DFT results

Q: What does r²SCAN give for cubic Rb (Fm-3m)?
A: The average Bader charge of Rb is 0.04 e.

Q: What does r2SCAN+U give for fluorite PuO<sub>2</sub>?
A: The average Bader charge of Pu is 2.51 e and the average Bader charge of O is -1.26 e.

Q: What does r²SCAN give for Ba4Ag2O (P21/m)?
A: The average Bader charge of Ba is 1.12 e, the average Bader charge of Ag is -1.50 e and the average Bader charge of O is -1.47 e.

Q: What does r2SCAN+rVV10 give for orthorhombic Zr<sub>2</sub>SeS<sub>3</sub> (Pmn2<sub>1</sub>)?
A: The average Bader charge of Zr is 2.15 e, the average Bader charge of Se is -0.99 e and the average Bader charge of S is -1.11 e.

Task: estimate the r2SCAN+rVV10 result for monoclinic Ti<sub>2</sub>NbSe<sub>6</sub> (C2/m).
Answer: average Bader charge of Ti 1.68 e, average Bader charge of Nb 1.68 e and average Bader charge of Se -0.84 e

Q: What does r2SCAN+rVV10 give for Ba4AlBi8 (Pmm2)?
A: The average Bader charge of Ba is 1.23 e, the average Bader charge of Al is 0.84 e and the average Bader charge of Bi is -0.72 e.

Task: estimate the r²SCAN result for ErRh3B2 (P6/mmm).
Answer: average Bader charge of Er 1.68 e, average Bader charge of Rh -0.50 e and average Bader charge of B -0.09 e

Q: What does r²SCAN give for Cu4AgZn8 (I4/mmm)?
A: The average Bader charge of Cu is -0.24 e, the average Bader charge of Ag is 0.01 e and the average Bader charge of Zn is 0.12 e.

Q: What does r²SCAN give for tetragonal LaRuPdSi<sub>2</sub> (I-4m2)?
A: The average Bader charge of La is 1.55 e, the average Bader charge of Ru is -0.81 e, the average Bader charge of Pd is -0.85 e and the average Bader charge of Si is 0.06 e.

Q: What does r²SCAN give for tetragonal Ag<sub>8</sub>Ge (I4/mmm)?
A: The average Bader charge of Ag is 0.00 e and the average Bader charge of Ge is 0.00 e.

Q: What does r2SCAN+U give for cubic Ca<sub>3</sub>Cr<sub>2</sub>Ti<sub>3</sub>O<sub>12</sub> (Ia-3d)?
A: The average Bader charge of Ca is 1.62 e, the average Bader charge of Cr is 1.92 e, the average Bader charge of Ti is 2.25 e and the average Bader charge of O is -1.29 e.

Task: estimate the r²SCAN result for Zr3Fe2 (P4/mmm).
Answer: average Bader charge of Zr 0.85 e and average Bader charge of Fe -1.27 e

Task: estimate the r²SCAN result for TiFePtAl (F-43m).
Answer: average Bader charge of Ti 1.47 e, average Bader charge of Fe -0.58 e, average Bader charge of Pt -2.70 e and average Bader charge of Al 1.81 e

Q: What does r2SCAN+U give for monoclinic VPO<sub>4</sub> (Cc)?
A: The average Bader charge of V is 2.06 e, the average Bader charge of P is 3.88 e and the average Bader charge of O is -1.49 e.

Q: What does r²SCAN give for orthorhombic CaRh<sub>2</sub>Al<sub>8</sub> (Pbam)?
A: The average Bader charge of Ca is 1.31 e, the average Bader charge of Rh is -4.73 e and the average Bader charge of Al is 1.02 e.

Q: What does r²SCAN give for orthorhombic La<sub>4</sub>PdGe<sub>3</sub> (Pmm2)?
A: The average Bader charge of La is 1.32 e, the average Bader charge of Pd is -1.38 e and the average Bader charge of Ge is -1.31 e.